LAK on r2SCAN geometries gives a Ga atom (bonded to 4 O at 1.80 to 1.89 Å) (the highest in coupling of 3 such) in amorphous Ga-Zn oxide (Ga:Zn = 5:1) (defect-free, quenched sample 5) (remark: such values missed their lab check; a learned potential made the glass) a ⁷¹Ga quadrupole coupling constant (C_Q) of -13.8 MHz.
PBEsol on HSE06+D3(BJ) geometries predicts that an S vacancy (charge -1; spin moment 1 μB; 1.5 Å into the monolayer WS2 from the interface; nearest its centre are W at 2.3 Å, W at 2.4 Å and W at 2.5 Å) in a stack of amorphous HfO2/monolayer WS2 stack (remark: atoms' shifts narrowly missed their lab check; one small model of the interface) has a defect-induced W 4f core-level binding-energy shift without final-state effects, for an individual atom 2.3 Å from the defect centre of -0.47 eV, a defect-induced W 4f core-level binding-energy shift without final-state effects, for an individual atom 2.4 Å from the defect centre of -0.72 eV, a defect-induced W 4f core-level binding-energy shift without final-state effects, for an individual atom 2.5 Å from the defect centre of -0.68 eV, a defect-induced initial-state S 2p binding-energy shift averaged over 2 atoms 3.0 Å from the defect center of -0.35 eV, a defect-induced initial-state S 2p binding-energy shift averaged over 3 atoms 3.1 Å from the defect center of -0.37 eV and a defect-induced S 2p core-level binding energy shift (initial-state approximation, single atom at 3.2 Å from the defect centre, lower-valued of 2 groups there) of -0.59 eV.